With DFT-r2SCAN, we obtain for rhombohedral Ba2SrRu3O9 (R-3m) a lattice parameter a of 5.696 Å, a c-axis lattice parameter of 21.51 Å, a calculated density of 6.670 g/cm³ and an average nearest-neighbor distance of 2.156 Å.
Calculations on tetragonal CdSc2Ni (P4/mmm) with PBEsol+DMFT yield a largest long-lived d-shell local moment in the paramagnetic state of 0.083 Bohr magnetons, a maximum short-time (τ = 0) d-shell moment of 1.019 Bohr magnetons and a m*/m_band of 1.103.
Calculations on orthorhombic Cs2SeS2 (Cmc2_1) with DFT-r2SCAN yield a calculated band-gap energy of 1.4 eV.
With HISS+SOC, we obtain for monoclinic HfSnPt2S8 (P2/m) (-2% biaxial strain in the (001) plane) a calculated minimum vertical band gap of 2.219 eV.